formula & system & theory & remark & result \\
\hline
Si$_{3}$Ge (P-4m2) containing 1.5×10²¹ C atoms/cm³ in place of 12.5% of the Ge atoms & ordered alloy, neutral dopants in a periodic supercell, undoped r2SCAN lattice parameters, without SOC & r2SCAN meta-GGA & the same calculation in HSE06 missed its lab check & calculated bandgap shift upon doping, measured between the host-like band edges 0.006 eV \\
adsorbed HCHO on Mo(110) & - & detailed balance with unit sticking on RPBE//rev-vdW-DF2 & the same calculation in rev-vdW-DF2 missed its lab check on binding energies & log10 k$_{des}$(200 °C) in s⁻¹ 1.0; log10 k$_{des}$(300 °C) in s⁻¹ 3.8; log10 k$_{des}$(400 °C) in s⁻¹ 5.8 \\